Computed values

compound & space group & theory & remark & energy of mixing ΔE$_{mix}$ (reference states: Ca$_3$NAs and Ca$_3$NP, both in space group Pnma) [meV atom⁻¹] \\
\hline
Ca6N2AsP & Pmn21 & rev-vdW-DF2 & doubtful: it includes the strain energy of another functional's geometry & 2.120 \\